Simulation summary

crystal & case & method & remark & result \\
\hline
amorphous SiO2 with a surface OH density of 4.1 nm⁻² & band of the Si-O stretch of OH bonded to Si (mixed with the motion of the slab's own bonds; the higher in wavenumber of 2 such; 2 modes per cell) at the reacting site after the step O-H* + SiMe2(NMe2)2 → O-SiMe(NMe2)2* + CH4, lateral cell size 1.5 nm² & r2SCAN+rVV10 & one small patch, and a learned potential made the glass; the product may have lower forms & mean bond distance of the stretching bonds 1.603 Å; longitudinal interatomic force constant (Cartesian IFC) of the bond 29.7 eV/Å²; share of the assigned vibration in the band 59 % \\
(001) face of silicon (2×1 structure, rest of the surface covered with H) & band of the antisymmetric Sn-H stretch of SnH3 bonded to Ge (2 modes per cell) at the reacting site after the step SnH4(g) → SnH3* + H* (at the two atoms of one dimer (bare Ge and bare Ge)), lateral cell size 2.4 nm² & GGA-PBEsol & the product may have lower forms & mean bond distance of the stretching bonds 1.716 Å \\